r2SCAN predicts that a Sr3Ge2N2(20-1) slab (P21/m, no. 11) (terminated by Sr over Sr and Ge) has a surface energy of 0.72 J/m2.
r2SCAN+rVV10 gives the (010) facet of Ba2YGaTe5 (barium yttrium gallium telluride) (Cmc21, no. 36) (terminated by YTe over Te) a filled surface states above valence top of 0.25 eV and a tensile surface stress averaged over directions of 0.4 N/m.
r2SCAN predicts that the (001) facet of CaIrGe3 (calcium iridium germanide) (I4mm, no. 107) (terminated by a half-occupied layer of Ge over 2 Ge and, on the other side, terminated by a half-occupied layer of Ge over Ca) has a mean surface energy of 1.27 J/m² and a mean tensile surface stress averaged over directions of 0.0 N/m.
r2SCAN with HSE06 band edges gives the point defect La_Sr in SrMgSi (strontium magnesium silicide) (Pnma, no. 62) (Δμ at the growth limit of lowest defect ΔHf) a formation energy with Fermi level at valence band top (charge +1) of -0.06 eV and a formation energy with Fermi level at valence band top (charge 0) of 0.29 eV.
r2SCAN gives the (0001) facet of Co2Ga2Sn intermetallic (P-3m1, no. 164) (terminated by Ga over Co) a tensile surface stress averaged over directions of 1.5 N/m.
r2SCAN gives a ZnGaPS(11-20) slab (R3m, no. 160) (terminated by ZnGaPS over ZnGaPS) a surface energy of 0.73 J/m2.
r2SCAN+rVV10 with HSE06 band edges gives the point defect N_S in PtS2 (platinum sulfide) (R-3m, no. 166) an emission width at 300 K (hole capture at charge -1) of 0.30 eV.
r2SCAN gives pyrochlore Lu2Ti2O7 (Fd-3m) a nearest neighbours (Ti–O) of 1.95 Å and a nearest neighbours (Lu–O) of 2.16 Å.